CeCoIrGe2 [I-4m2, tetragonal]
functional: PBEsol
net moment: 0.09 μB per atom

NaGeO6I [P312, trigonal]
functional: r2SCAN
energy of formation: -1.16 eV per atom

MgY2ScAs [P4/mmm, tetragonal]
functional: SevenNet-0 (machine-learned potential)
volume: 30.2 Å³ per atom

BeGaAlSe4 [I-4, tetragonal], +1.6% biaxial strain in the (001) plane, other dimensions held
functional: PET-OMAD-S (machine-learned potential)
remark: without LO-TO splitting
top optical phonon: 477 cm⁻¹

ZnPb3Sn2Te6 [C2/m, monoclinic]
functional: HSE06
calculated band gap: 0.50 eV

In2C3N6 [C2/m, monoclinic]
functional: evGW0@r²SCAN
calculated smallest direct gap: 3.174 eV

Ba2Zn4AlGaSn2 [Amm2, orthorhombic]
functional: r2SCAN
volume: 24.0 Å³ per atom

Sn2SiGe3 [Cm, monoclinic]
functional: HSE06
energy of formation: 0.06 eV per atom

CsTiO6Cl [P312, trigonal], +1.2% biaxial strain in the (0001) plane
functional: r2SCAN
volume: 15.7 Å³ per atom

Ta3NbW4 [P4/mmm, tetragonal]
functional: HSE06
lowest optical phonon at the zone centre (negative if imaginary): 43.44 cm⁻¹

Ba2ScBiO6 [R-3, rhombohedral]
functional: PBEsol
volume: 14.5 Å³ per atom

Ag3AuTeSe [R3, rhombohedral]
functional: PET-MAD-S 1.6 (machine-learned potential)
volume: 24.2 Å³ per atom

SrSnP [P4/nmm]
functional: r2SCAN
density: 4.576 g/cm³
mean distance to the nearest neighbour: 2.661 Å
lattice constant a: 4.378 Å
lattice constant c: 8.985 Å
mean distance from the P site to its first shell of neighbours: 2.459 Å
measured: a = 4.345, c = 8.942 Å (NbCrN type)

MgCN2 [R-3m, rhombohedral]
functional: Hartree-Fock
calculated band gap: 12.47 eV

SrLaAu2P2 [P-3m1, trigonal], on the lattice of SrLaPt2P2
functional: vdW-DF3-opt2
density of states within about 0.2 eV of the Fermi level: 0.360 states/eV per atom

SrCdSi [P63/mmc]
functional: PET-MAD-S 1.6 (machine-learned potential)
remark: without LO-TO splitting
top optical phonon: 273 cm⁻¹